At the r2SCAN with HSE06 band edges level, an erbium interstitial (Er_{i}) in ErCuS2 [Pnma] shows a zero-phonon energy for hole capture at a centre of charge +2 of 1.71 eV, a dFC (hole capture, initial charge state +2) of 0.36 eV, an avg. phonon energy (h⁺ capture at q = +2) of 22 meV, a lower-bound Huang-Rhys factor for capture of a hole by the defect with charge +2 of 16.3, a classical barrier height Eb for nonradiative h⁺ capture at q = +2 of 1.25 eV and a vertical emission energy for radiative hole capture by the +2 state of 1.35 eV.
According to r2SCAN with HSE06 band edges, a sulfur-for-nitrogen substitution (SN) in CaCN2 [R-3m] has a zero-phonon energy for hole capture at a centre of charge 0 of 2.66 eV, a dFC (hole capture, initial charge state 0) of 1.90 eV, an avg. phonon energy (h⁺ capture at q = 0) of 72 meV, a lower-bound Huang-Rhys factor for capture of a hole by the defect with charge 0 of 26.3 and a classical barrier height Eb for nonradiative h⁺ capture at q = 0 of 0.08 eV.
At the r2SCAN with HSE06 band edges level, a nitrogen-for-oxygen substitution (NO) in IrP3O9 [P-1] (crystallographic site 2i, (x, y, z) = (0.48, 0.17, 0.23)) (remark: further charges may be stable) shows a 0–0 transition energy for electron capture starting from charge state 0 of 2.63 eV, a lattice reorganization energy λ (e⁻ capture, initial q = 0) of 0.65 eV, a mean phonon energy Eph for capture of an electron by the 0 charge state of 115 meV, a lower bound on the Huang–Rhys factor S for electron capture in charge state 0 of 5.7, a classical barrier for nonradiative electron capture in the 0 charge state of 1.50 eV and an emission peak energy for radiative electron capture in charge state 0 of 1.97 eV.
According to r2SCAN with HSE06 band edges, K on Ba's site in Ba2LaTaO6 [P21/c] has a 0–0 transition energy for electron capture starting from charge state 0 of 4.19 eV, a lattice reorganization energy λ (e⁻ capture, initial q = 0) of 1.40 eV, a mean phonon energy Eph for capture of an electron by the 0 charge state of 53 meV, a lower bound on the Huang–Rhys factor S for electron capture in charge state 0 of 26.5, a classical barrier for nonradiative electron capture in the 0 charge state of 1.39 eV and an emission peak energy for radiative electron capture in charge state 0 of 2.79 eV.